- Nb4CoNi in #124: r²SCAN shear modulus 60.2 GPa, Young's modulus 165 GPa, Poisson ratio 0.37, density 8.73 g/cm³, hydrostatic bulk modulus 205 GPa, universal anisotropy index 0.84
- Nb2Co2Pd in P4/mbm: r²SCAN shear modulus 95.0 GPa, Young's modulus 246 GPa, Poisson ratio 0.29, density 9.56 g/cm³, hydrostatic bulk modulus 198 GPa, universal anisotropy index 0.07
- Nb5Cr4Fe in #123: r²SCAN shear modulus 61.2 GPa, Young's modulus 165 GPa, Poisson ratio 0.35, density 8.16 g/cm³, hydrostatic bulk modulus 182 GPa, universal anisotropy index 1.2
- ordered LaSn0.5Ge0.5 in #11: r²SCAN shear modulus 37.7 GPa, Young's modulus 94.4 GPa, Poisson ratio 0.25, density 6.56 g/cm³, hydrostatic bulk modulus 63.0 GPa, universal anisotropy index 0.87
- indium(III) fluoride in #221: r²SCAN shear modulus 37.2 GPa, Young's modulus 98.9 GPa, Poisson ratio 0.33, density 4.03 g/cm³, hydrostatic bulk modulus 97.0 GPa, universal anisotropy index 6.6; vs observed: InF3 (hexagonal, R-3c): density = 4.39 g/cm³ (298 K)
- Y8Se3S4 in #12: r²SCAN shear modulus 41.8 GPa, Young's modulus 107 GPa, Poisson ratio 0.28, density 5.07 g/cm³, hydrostatic bulk modulus 82.6 GPa, universal anisotropy index 1.7
- Ba2GeSe2S2 in P21/m: r2SCAN+rVV10 shear modulus 13.8 GPa, Young's modulus 36.2 GPa, Poisson ratio 0.31, density 4.69 g/cm³, hydrostatic bulk modulus 29.4 GPa, universal anisotropy index 3.8
- TiV2Mo in #71: r²SCAN shear modulus 62.7 GPa, Young's modulus 167 GPa, Poisson ratio 0.33, density 6.90 g/cm³, hydrostatic bulk modulus 164 GPa, universal anisotropy index 0.45
- Zr2TiZn3 in #123: r²SCAN shear modulus 54.6 GPa, Young's modulus 142 GPa, Poisson ratio 0.30, density 6.83 g/cm³, hydrostatic bulk modulus 117 GPa, universal anisotropy index 1.7
- Sc3Te2Se in C2/m: r²SCAN shear modulus 37.5 GPa, Young's modulus 95.8 GPa, Poisson ratio 0.28, density 5.46 g/cm³, hydrostatic bulk modulus 71.2 GPa, universal anisotropy index 1.3
- Sr2AgGa in Amm2: r²SCAN shear modulus 11.8 GPa, Young's modulus 31.4 GPa, Poisson ratio 0.33, density 4.65 g/cm³, hydrostatic bulk modulus 29.6 GPa, universal anisotropy index 0.96
- Hf4C2Bi in #166: r²SCAN shear modulus 59.2 GPa, Young's modulus 155 GPa, Poisson ratio 0.31, density 12.9 g/cm³, hydrostatic bulk modulus 137 GPa, universal anisotropy index 1.4